Q: What does rev-vdW-DF2 give for the band of the skeletal bend at Al bonded to three F and three O (mixed with the symmetric Al-F stretch of F bonded to two Al; motion of the slab's own bonds; one mode per cell) on fluorinated α-Al2O3(0001), with 15.3 bridging F per nm² (slab model with a cell area of 1.4 nm²) (remark: such values missed their lab check in r2SCAN+rVV10; less sure, as it couples to atoms that were held)?
A: The ν̃_harm is 725 cm⁻¹.